Formula	Theory	Remark	Reaction energy (each species adsorbed separately) [eV]
CH₂(ads) → CH(ads) + H(ads) on the Ru(10-15) surface	r²SCAN+rVV10//rev-vdW-DF2	not checked against measurements	-0.65